DFT results

r2SCAN+rVV10//rev-vdW-DF2 gives the reaction SiI4* → SiI3* + I* on Si/Ti-terminated Ti5Si3(0001) (remark: not checked against measurements; run without spin, with rev-vdW-DF2's change with spin added; the program warned about an electronic state) a ΔE_r (each adsorbed species calculated separately) of -3.81 eV.